Calculations on an In atom (bonded to 6 O; 3.68 Å from the defect) at an O vacancy holding one H (charge -1; as H on metal; the missing O was bonded to 2 In and 1 Ga; nearest metals In at 1.8 Å, In at 2.1 Å, Ga at 2.1 Å, In at 3.7 Å and Ga at 3.7 Å) in In-Ga-O in the amorphous phase (In:Ga at. ratio 1:1) with LAK on r2SCAN geometries (remark: such values missed their lab check, which had only other elements; a learned potential made the glass; metals trap two of the electrons, and in HSE06 such forms are almost never as stable as charge +1) yield a QCC C_Q for In-115 of -150 MHz.
With ωB97M-V/SMD//B3LYP-D4, we obtain for the second intermediate in the aqueous cleavage of the Hf-O bond of Hf(OH)3-OY(OH)2(H2O) (a cluster model of doped or mixed HfO2) by HF with H3O⁺ (3 further explicit waters, etchant at 1 mol/L, its parts already together, a path on which the metal first binds the new group; at this point: with the bond whole and a new group other than water on the metal) a Hf-O WBO (bond to leaving group) of 0.18, an IAO atomic charge at the Hf centre of 1.77 e, a partial charge on the leaving oxygen from intrinsic atomic orbital analysis of -0.67 e and a Wiberg bond order (WBO) of the new hafnium–fluorine bond of 0.62.
Calculations on 3L WSe2/MoSe2/WSe2 (AbA BcB CbC, bottom → top) (sites lettered from the bottom, anions in capitals, strained to a common lattice) with optB86b-vdW (remark: not checked against measurements) yield a unit cell length a of 3.295 angstrom, an interlayer binding energy Eb per interface of 25.17 meV Å⁻², an electrostatic potential of the top vacuum region relative to the bottom one of -52.3 mV and an out-of-plane 2D polarization (positive upward) of -0.463 pC/m.
Calculations on the Σ9 (111)/(-1-15)[1-10] asymmetric tilt grain boundary in bcc Nb with r2SCAN (remark: not checked against measurements; may depend on the cell's size) yield a work of separation relative to the crystal's relaxed free surfaces of 3.76 J m⁻².
With harmonic transition-state theory on rev-vdW-DF2, we obtain for the reaction TiCpCl3* + H* → TiCl3* + CpH* on N/Ti-terminated TiN(100) (remark: this method missed its lab check on barriers; the saddle is only one stage's, and another may be higher; DFT didn't follow the whole path) a 300 °C reverse rate constant per site at unit coverages, log10(k/s⁻¹) of 11.1.
Calculations on borosilicate glass with four B for every 15 Si, containing one interstitial Al atom (charge +1, mean over cells) with r2SCAN (remark: the glass is a bond-switching model) yield a Bader charge of aluminum (Al) at the saddle point of the diffusion hop of 2.41 e, a M_tot at the migration TS of 0 Bohr magnetons, a distance between Al and the closest neighboring atom in the activated state of migration of 1.68 angstrom and an E_strain(TS) of the amorphous host, migration of 9.31 eV.
With HISS, we obtain for a technetium substitutional on hafnium in baddeleyite-type HfO2 (net magnetization 2 μB (q = +1), 3 μB (q = 0)) (remark: such values missed their lab check) a vertical emission energy for radiative electron capture at charge state +1 of 2.73 eV and a vertical defect-to-conduction-band transition energy, initial charge 0 of 5.88 eV.
Calculations on tetragonal (P42/nmc) ZrO2 with Ge on 6.25% of the cation sites (clamped to the polar phase's (111) plane at -2% biaxial strain, in its own lowest orientation, one quasi-random Zr30Ge2O64 cell) with r2SCAN+rVV10 yield a Bader charge of Ge (average) of 2.50 e, a Bader charge of Zr (average) of 2.69 e and a Bader charge of O (average) of -1.34 e.